First-principles data

At the rev-vdW-DF2 level, BrPPt [P3m1] shows a density of states within about 0.4 eV of the Fermi level of 0.166 states/eV per atom. At the PBEsol+SOC level, Zr2TiPtSi4 [Pm] shows a density of states within about 0.4 eV of the Fermi level of 0.546 states/eV per atom. At the GGA-PBEsol level, sulfur replacing nitrogen (next to 3 Cr and 3 W) in CrMoN₄W₂ [P-3m1] (1 of 16 replaced) (remark: doubtful) shows a density of states within about 0.4 eV of the Fermi level of 0.505 states/eV per atom. At the r2SCAN meta-GGA level, AgAu [P4/mmm] shows a density of states within about 0.4 eV of the Fermi level of 0.257 states/eV per atom, a shear modulus (Hill average) of 29.14 GPa, a Young's modulus (Hill average) of 81.30 GPa, a highest zone-centre vibration of the computed cell of 158.2 cm⁻¹, an energy of mixing from Ag and Au in the Fm-3m structure of -78.56 meV/atom and a Poisson's ratio (Hill average) of 0.395. At the r2SCAN meta-GGA level, neutral antisite tellurium on the platinum sublattice in BiPtTe [P2₁3] (calculated in a cell of 24 atoms) shows a density of states within about 0.4 eV of the Fermi level of 0.391 states/eV per atom. According to GGA-PBEsol, B20 rhenium monosilicide has a density of states within about 0.4 eV of the Fermi level of 0.605 states/eV per atom. According to r2SCAN meta-GGA, Ag2AuIn [F222] has a density of states within about 0.4 eV of the Fermi level of 0.275 states/eV per atom. At the r2SCAN meta-GGA level, neutral antisite palladium on the lutetium sublattice in InLuPd [P31m] (calculated in a cell of 27 atoms) shows a density of states within about 0.4 eV of the Fermi level of 0.534 states/eV per atom. At the GGA-PBE level, C₂Hf₃N₂Ta [R-3m] shows a density of states within about 0.4 eV of the Fermi level of 0.282 states/eV per atom. According to GGA-PBE, neutral antisite iron on the antimony sublattice in filled skutterudite Fe₄LaSb₁₂ (calculated in a cell of 34 atoms) has a density of states within about 0.4 eV of the Fermi level of 0.484 states/eV per atom and a spin polarisation near the Fermi level of 28.18 %. At the GGA-PBEsol level, B substituting for Ge in Si4GeC3 [P-43m] (1 in 4) shows a density of states within about 0.4 eV of the Fermi level of 0.178 states/eV per atom. At the PW91 level, BiCuOTe [P4/nmm] shows a density of states within about 0.4 eV of the Fermi level of 0.117 states/eV per atom. At the DFT-LDA level, Hf₂IrPtSi₂ [Pmc2₁] shows a density of states within about 0.4 eV of the Fermi level of 0.473 states/eV per atom. At the GGA-PBEsol level, Ni substituting for Rh in Ru3RhAl4 [Im-3m] (1 in 4) shows a density of states within about 0.4 eV of the Fermi level of 0.649 states/eV per atom. At the GFN1-xTB (tight binding) level, a neutral silicon monovacancy (next to 2 C) in CGeSi₂ [Pmm2] (calculated in a cell of 32 atoms) shows a density of states within about 0.4 eV of the Fermi level of 0.256 states/eV per atom. At the TPSS level, Pd4Ni2Sn2Ge [Pm] shows a density of states within about 0.4 eV of the Fermi level of 0.362 states/eV per atom. At the AM05 level, a neutral tellurium monovacancy in STaTe [I-4m2] (calculated in a cell of 24 atoms) (remark: doubtful) shows a density of states within about 0.4 eV of the Fermi level of 0.500 states/eV per atom. At the r2SCAN meta-GGA level, Al substituting for Ni in CoPtPdNi [Pmmm] (25% Al) shows a density of states within about 0.4 eV of the Fermi level of 0.832 states/eV per atom, a spin polarisation near the Fermi level of -64.27 %, a net spin moment of the cell of 13.16 μB and a largest spin moment on one atom of 2.213 μB. According to WC, RuCu2Al6 [Cmmm] has a density of states within about 0.4 eV of the Fermi level of 0.441 states/eV per atom. At the GGA-PBEsol level, CN₅Ta₂W₄ [Cm] shows a density of states within about 0.4 eV of the Fermi level of 0.387 states/eV per atom. At the GGA-PBE level, a neutral aluminum monovacancy in CsCl-type cobalt monoaluminide (calculated in a cell of 32 atoms) (remark: doubtful: the average over energy may be far from the value at the Fermi level itself, and can even change the other way) shows a density of states within about 0.4 eV of the Fermi level of 0.434 states/eV per atom. According to GGA-PBE, a neutral zinc monovacancy (next to 8 Cd, 2 Pd and 2 Zn) in Cd₄PdPtZn₂ [Pmm2] (calculated in a cell of 32 atoms) has a density of states within about 0.4 eV of the Fermi level of 0.348 states/eV per atom. According to r2SCAN meta-GGA, C₂TiW [R-3m] has a density of states within about 0.4 eV of the Fermi level of 0.302 states/eV per atom. At the GGA-PBEsol level, δ-AuSn [P63/mmc] shows a density of states within about 0.4 eV of the Fermi level of 0.333 states/eV per atom. At the GGA-PBEsol level, a neutral nitrogen monovacancy in CHf₂N₂Zr [P-3m1] (calculated in a cell of 24 atoms) shows a density of states within about 0.4 eV of the Fermi level of 0.273 states/eV per atom. According to PBE+D3(BJ), HfSeTe [P3m1] has a density of states within about 0.4 eV of the Fermi level of 0.216 states/eV per atom. According to GGA-PBE, the (11-20) facet of gallium monoselenide (GaSe) [P6₃/mmc] (9.6-Å-thick slab) (remark: doubtful) has a density of states within about 0.4 eV of the Fermi level of 0.312 states/eV per atom. According to GGA-PBEsol, NiPdSi₂ [Pmn2₁] has a density of states within about 0.4 eV of the Fermi level of 0.288 states/eV per atom. According to GGA-PBEsol, ordered Sn₀.₇₅Si₀.₂₅C [P3m1] has a density of states within about 0.4 eV of the Fermi level of 0.216 states/eV per atom. According to GGA-PBEsol, As₈B₅Sc₃ [Pm] has a density of states within about 0.4 eV of the Fermi level of 0.272 states/eV per atom. At the GGA-PBE level, Ru₅Si₃ [Pbam] shows a density of states within about 0.4 eV of the Fermi level of 0.749 states/eV per atom. According to r2SCAN meta-GGA, silicon replacing antimony in Ag₃Sb [Pmmn] (25% Si-doped, under +1% (010) epitaxial strain) has a density of states within about 0.4 eV of the Fermi level of 0.246 states/eV per atom.